First-principles data

[HSE06 hybrid DFT] hexagonal lanthana (space group P-3m1), pair made of a substitutional Y impurity at the La site and a substitutional F impurity at the O site (YLa–FO), energetically preferred configuration in each charge state (remark: not checked against measurements): lowest eigenvalue of the elastic dipole tensor in charge state -1, with the Fermi level at the VBM (positive for lattice expansion) = 3.2 eV, second-largest principal value of the elastic dipole tensor Pij at q = -1 with the Fermi level at the valence band edge (positive sign for expansion) = 6.3 eV, highest principal component of the elastic dipole tensor, P_max (charge state -1, Fermi level at the valence band maximum, positive for expansion of the host) = 8.1 eV
[DD-r2SCAN] silicon, pair made of a substitutional Zn impurity and a substitutional Se impurity (ZnSi–SeSi), energetically preferred configuration in each charge state: lowest eigenvalue of the elastic dipole tensor in charge state +1, with the Fermi level at the VBM (positive for lattice expansion) = -0.4 eV, second-largest principal value of the elastic dipole tensor Pij at q = +1 with the Fermi level at the valence band edge (positive sign for expansion) = 6.2 eV, highest principal component of the elastic dipole tensor, P_max (charge state +1, Fermi level at the valence band maximum, positive for expansion of the host) = 6.7 eV
[RPBE] rock-salt TaC (space group Fm-3m), Be on Ta's site (remark: not checked against measurements): algebraically smallest eigenvalue of Pij, the elastic dipole tensor (positive if the crystal expands) = -6.8 eV, second-largest principal component of the elastic dipole tensor (positive if the defect expands the lattice) = -6.8 eV, highest principal component of the elastic dipole tensor, P_max (positive for expansion of the host) = -3.2 eV
[HSE06 hybrid DFT] alpha-Al2O3 (space group R-3c), Zn on Al's site next to a vacancy of Al, in its lowest form at each charge (remark: the spin is unsure; the supercell may bias an open shell's anisotropy; not checked against measurements): lowest eigenvalue of the elastic dipole tensor in charge state -1, with the Fermi level at the VBM (positive for lattice expansion) = 9.4 eV, second-largest principal value of the elastic dipole tensor Pij at q = -1 with the Fermi level at the valence band edge (positive sign for expansion) = 17.6 eV, highest principal component of the elastic dipole tensor, P_max (charge state -1, Fermi level at the valence band maximum, positive for expansion of the host) = 18.4 eV
[r2SCAN meta-GGA] cubic boron arsenide, pair made of a substitutional C impurity at the As site and a substitutional Be impurity at the B site (CAs–BeB), energetically preferred configuration in each charge state (remark: the pair may not be bound; not checked against measurements): lowest eigenvalue of the elastic dipole tensor in charge state -2, with the Fermi level at the VBM (positive for lattice expansion) = -10.5 eV, second-largest principal value of the elastic dipole tensor Pij at q = -2 with the Fermi level at the valence band edge (positive sign for expansion) = -10.5 eV, highest principal component of the elastic dipole tensor, P_max (charge state -2, Fermi level at the valence band maximum, positive for expansion of the host) = -7.2 eV
[HSE06 hybrid DFT] monoclinic zirconium dioxide, pair made of a substitutional Y impurity at the Zr site and a substitutional Nb impurity at the Zr site (YZr–NbZr), energetically preferred configuration in each charge state (remark: the supercell may bias an open shell's anisotropy; not checked against measurements): lowest eigenvalue of the elastic dipole tensor in charge state -1, with the Fermi level at the VBM (positive for lattice expansion) = 2.1 eV, second-largest principal value of the elastic dipole tensor Pij at q = -1 with the Fermi level at the valence band edge (positive sign for expansion) = 5.0 eV, highest principal component of the elastic dipole tensor, P_max (charge state -1, Fermi level at the valence band maximum, positive for expansion of the host) = 8.2 eV
[r2SCAN meta-GGA] rhombohedral LAO (space group R-3c), interstitial Fe (Fe_i), in the lowest-energy configuration along its migration path (remark: rough, as the host's stress is far from linear; a rival form or path lies close; the supercell may bias an open shell's anisotropy; not checked against measurements): lowest eigenvalue of the elastic dipole tensor in charge state +3, with the Fermi level at the VBM (positive for lattice expansion) = 16.5 eV, second-largest principal value of the elastic dipole tensor Pij at q = +3 with the Fermi level at the valence band edge (positive sign for expansion) = 18.1 eV, highest principal component of the elastic dipole tensor, P_max (charge state +3, Fermi level at the valence band maximum, positive for expansion of the host) = 39.0 eV
[r2SCAN meta-GGA] 3C-silicon carbide (space group F-43m), pair made of a substitutional N impurity at the C site and C on the Si site (NC–CSi), energetically preferred configuration in each charge state (remark: not checked against measurements): P_min (q = 0), lowest principal value of the elastic dipole tensor Pij (P > 0 for expansion) = -20.2 eV, middle principal value of the elastic dipole tensor Pij at q = 0 (positive = expands the crystal) = -20.2 eV, largest principal value of the elastic dipole tensor in charge state 0 (positive for lattice expansion) = 7.7 eV
[HSE06 hybrid DFT] wurtzite GaN (space group P63mc), Ir on Ga's site, in its lowest form at each charge (remark: not checked against measurements): lowest eigenvalue of the elastic dipole tensor in charge state +2, with the Fermi level at the VBM (positive for lattice expansion) = 1.9 eV, second-largest principal value of the elastic dipole tensor Pij at q = +2 with the Fermi level at the valence band edge (positive sign for expansion) = 8.5 eV, highest principal component of the elastic dipole tensor, P_max (charge state +2, Fermi level at the valence band maximum, positive for expansion of the host) = 8.5 eV
[HSE06 hybrid DFT] wurtzite ZnO (space group P63mc), Ag on Zn's site, in its lowest form at each charge (remark: not checked against measurements): lowest eigenvalue of the elastic dipole tensor in charge state +1, with the Fermi level at the VBM (positive for lattice expansion) = 4.8 eV, second-largest principal value of the elastic dipole tensor Pij at q = +1 with the Fermi level at the valence band edge (positive sign for expansion) = 6.5 eV, highest principal component of the elastic dipole tensor, P_max (charge state +1, Fermi level at the valence band maximum, positive for expansion of the host) = 11.1 eV
[r2SCAN meta-GGA] bixbyite In2O3 (space group Ia-3), Zn on In's site next to interstitial H, in its lowest form at each charge (remark: not checked against measurements): P_min (q = 0), lowest principal value of the elastic dipole tensor Pij (P > 0 for expansion) = -4.5 eV, middle principal value of the elastic dipole tensor Pij at q = 0 (positive = expands the crystal) = -2.4 eV, largest principal value of the elastic dipole tensor in charge state 0 (positive for lattice expansion) = 1.1 eV
[r2SCAN meta-GGA] hafnon (hafnium silicate), pair made of a substitutional B impurity at the Si site and a substitutional Al impurity at the Si site (BSi–AlSi), energetically preferred configuration in each charge state (remark: the pair may not be bound; not checked against measurements): lowest eigenvalue of the elastic dipole tensor in charge state -2, with the Fermi level at the VBM (positive for lattice expansion) = -1.7 eV, second-largest principal value of the elastic dipole tensor Pij at q = -2 with the Fermi level at the valence band edge (positive sign for expansion) = -1.5 eV, highest principal component of the elastic dipole tensor, P_max (charge state -2, Fermi level at the valence band maximum, positive for expansion of the host) = 1.6 eV
[r2SCAN meta-GGA] C-type yttria, pair made of a substitutional Hf impurity at the Y site and a substitutional F impurity at the O site (HfY–FO), energetically preferred configuration in each charge state (remark: the supercell may bias an open shell's anisotropy; not checked against measurements): lowest eigenvalue of the elastic dipole tensor in charge state -1, with the Fermi level at the VBM (positive for lattice expansion) = -0.8 eV, second-largest principal value of the elastic dipole tensor Pij at q = -1 with the Fermi level at the valence band edge (positive sign for expansion) = 2.1 eV, highest principal component of the elastic dipole tensor, P_max (charge state -1, Fermi level at the valence band maximum, positive for expansion of the host) = 6.5 eV
[DD-r2SCAN] HfZrO4 (space group Pc), Al on Hf's site next to Ti on Hf's site, an ordered alloy, in its lowest form at each charge (remark: the supercell may bias an open shell's anisotropy; not checked against measurements): lowest eigenvalue of the elastic dipole tensor in charge state -2, with the Fermi level at the VBM (positive for lattice expansion) = -6.3 eV, second-largest principal value of the elastic dipole tensor Pij at q = -2 with the Fermi level at the valence band edge (positive sign for expansion) = -0.7 eV, highest principal component of the elastic dipole tensor, P_max (charge state -2, Fermi level at the valence band maximum, positive for expansion of the host) = 5.6 eV
[HSE06 hybrid DFT] alpha-quartz germania (space group P3_121), interstitial Ga (Ga_i), in the lowest-energy configuration along its migration path (remark: a rival form or path lies close; not checked against measurements): lowest eigenvalue of the elastic dipole tensor in charge state +3, with the Fermi level at the VBM (positive for lattice expansion) = -0.8 eV, second-largest principal value of the elastic dipole tensor Pij at q = +3 with the Fermi level at the valence band edge (positive sign for expansion) = -0.8 eV, highest principal component of the elastic dipole tensor, P_max (charge state +3, Fermi level at the valence band maximum, positive for expansion of the host) = 1.6 eV
[r2SCAN meta-GGA] gallium arsenide, pair made of a substitutional N impurity at the As site and a substitutional Cu impurity at the Ga site (NAs–CuGa), energetically preferred configuration in each charge state (remark: the spin is unsure): P_min (q = 0), lowest principal value of the elastic dipole tensor Pij (P > 0 for expansion) = -18.2 eV, middle principal value of the elastic dipole tensor Pij at q = 0 (positive = expands the crystal) = -18.2 eV, largest principal value of the elastic dipole tensor in charge state 0 (positive for lattice expansion) = -9.8 eV
[r2SCAN meta-GGA] zirconium silicate (space group I4_1/amd), pair made of a substitutional Y impurity at the Zr site and a substitutional N impurity at the O site (YZr–NO), energetically preferred configuration in each charge state (remark: the pair may not be bound; the supercell may bias an open shell's anisotropy; not checked against measurements): lowest eigenvalue of the elastic dipole tensor in charge state -1, with the Fermi level at the VBM (positive for lattice expansion) = 12.9 eV, second-largest principal value of the elastic dipole tensor Pij at q = -1 with the Fermi level at the valence band edge (positive sign for expansion) = 15.4 eV, highest principal component of the elastic dipole tensor, P_max (charge state -1, Fermi level at the valence band maximum, positive for expansion of the host) = 18.2 eV
[r2SCAN meta-GGA] rutile SnO2 (space group P42/mnm), Nb on Sn's site next to Zn on Sn's site, in its lowest form at each charge (remark: not checked against measurements): lowest eigenvalue of the elastic dipole tensor in charge state -1, with the Fermi level at the VBM (positive for lattice expansion) = -3.1 eV, second-largest principal value of the elastic dipole tensor Pij at q = -1 with the Fermi level at the valence band edge (positive sign for expansion) = -2.1 eV, highest principal component of the elastic dipole tensor, P_max (charge state -1, Fermi level at the valence band maximum, positive for expansion of the host) = 2.1 eV
[DD-r2SCAN] aluminum nitride, pair made of a substitutional Si impurity at the Al site and a substitutional Be impurity at the Al site (SiAl–BeAl), energetically preferred configuration in each charge state (remark: not checked against measurements): P_min (q = 0), lowest principal value of the elastic dipole tensor Pij (P > 0 for expansion) = -11.3 eV, middle principal value of the elastic dipole tensor Pij at q = 0 (positive = expands the crystal) = -10.3 eV, largest principal value of the elastic dipole tensor in charge state 0 (positive for lattice expansion) = -9.3 eV
[DD-r2SCAN] alpha-quartz silica (space group P3_221), pair made of interstitial Cu and a substitutional Hf impurity at the Si site (Cu_i–Hf_Si), energetically preferred configuration in each charge state (remark: not checked against measurements): lowest eigenvalue of the elastic dipole tensor in charge state +1, with the Fermi level at the VBM (positive for lattice expansion) = 1.8 eV, second-largest principal value of the elastic dipole tensor Pij at q = +1 with the Fermi level at the valence band edge (positive sign for expansion) = 4.6 eV, highest principal component of the elastic dipole tensor, P_max (charge state +1, Fermi level at the valence band maximum, positive for expansion of the host) = 12.7 eV
[HSE06 hybrid DFT] aluminum arsenide, substitutional Ni impurity at the Al site (NiAl), energetically preferred configuration in each charge state (remark: not checked against measurements): lowest eigenvalue of the elastic dipole tensor in charge state -1, with the Fermi level at the VBM (positive for lattice expansion) = -2.1 eV, second-largest principal value of the elastic dipole tensor Pij at q = -1 with the Fermi level at the valence band edge (positive sign for expansion) = -2.1 eV, highest principal component of the elastic dipole tensor, P_max (charge state -1, Fermi level at the valence band maximum, positive for expansion of the host) = 1.5 eV
[DD-r2SCAN] zinc selenide, pair made of a Zn monovacancy and a substitutional Al impurity at the Zn site (VZn–AlZn), energetically preferred configuration in each charge state (remark: not checked against measurements): P_min (q = 0), lowest principal value of the elastic dipole tensor Pij (P > 0 for expansion) = -6.0 eV, middle principal value of the elastic dipole tensor Pij at q = 0 (positive = expands the crystal) = -2.4 eV, largest principal value of the elastic dipole tensor in charge state 0 (positive for lattice expansion) = -1.6 eV
[HSE06 hybrid DFT] cuprite copper(I) oxide, pair made of a substitutional Cl impurity at the O site and a substitutional Cl impurity at the O site (ClO–ClO), energetically preferred configuration in each charge state (remark: not checked against measurements): P_min (q = 0), lowest principal value of the elastic dipole tensor Pij (P > 0 for expansion) = -5.6 eV, middle principal value of the elastic dipole tensor Pij at q = 0 (positive = expands the crystal) = -1.2 eV, largest principal value of the elastic dipole tensor in charge state 0 (positive for lattice expansion) = 2.2 eV
[HSE06 hybrid DFT] HfO2 (space group Pca21), Ti on Hf's site next to interstitial H, in its lowest form at each charge (remark: the supercell may bias an open shell's anisotropy; not checked against measurements): lowest eigenvalue of the elastic dipole tensor in charge state -2, with the Fermi level at the VBM (positive for lattice expansion) = -2.4 eV, second-largest principal value of the elastic dipole tensor Pij at q = -2 with the Fermi level at the valence band edge (positive sign for expansion) = 6.6 eV, highest principal component of the elastic dipole tensor, P_max (charge state -2, Fermi level at the valence band maximum, positive for expansion of the host) = 9.5 eV
[HSE06 hybrid DFT] zinc-blende ZnS (space group F-43m), vacancy of S next to a vacancy of Zn, in its lowest form at each charge (remark: not checked against measurements): lowest eigenvalue of the elastic dipole tensor in charge state -2, with the Fermi level at the VBM (positive for lattice expansion) = -15.6 eV, second-largest principal value of the elastic dipole tensor Pij at q = -2 with the Fermi level at the valence band edge (positive sign for expansion) = -15.6 eV, highest principal component of the elastic dipole tensor, P_max (charge state -2, Fermi level at the valence band maximum, positive for expansion of the host) = -8.7 eV
[r2SCAN meta-GGA] germanium, pair made of a substitutional S impurity and a substitutional Al impurity (SGe–AlGe), energetically preferred configuration in each charge state: lowest eigenvalue of the elastic dipole tensor in charge state +1, with the Fermi level at the VBM (positive for lattice expansion) = 0.0 eV, second-largest principal value of the elastic dipole tensor Pij at q = +1 with the Fermi level at the valence band edge (positive sign for expansion) = 1.8 eV, highest principal component of the elastic dipole tensor, P_max (charge state +1, Fermi level at the valence band maximum, positive for expansion of the host) = 1.8 eV
[DD-r2SCAN] gallium phosphide, pair made of a substitutional Si impurity at the Ga site and a substitutional Cd impurity at the Ga site (SiGa–CdGa), energetically preferred configuration in each charge state (remark: not checked against measurements): P_min (q = 0), lowest principal value of the elastic dipole tensor Pij (P > 0 for expansion) = 2.4 eV, middle principal value of the elastic dipole tensor Pij at q = 0 (positive = expands the crystal) = 2.9 eV, largest principal value of the elastic dipole tensor in charge state 0 (positive for lattice expansion) = 3.1 eV
[DD-r2SCAN] BN (space group F-43m), C on B's site next to O on N's site, in its lowest form at each charge (remark: not checked against measurements): lowest eigenvalue of the elastic dipole tensor in charge state -1, with the Fermi level at the VBM (positive for lattice expansion) = -0.9 eV, second-largest principal value of the elastic dipole tensor Pij at q = -1 with the Fermi level at the valence band edge (positive sign for expansion) = 11.3 eV, highest principal component of the elastic dipole tensor, P_max (charge state -1, Fermi level at the valence band maximum, positive for expansion of the host) = 36.3 eV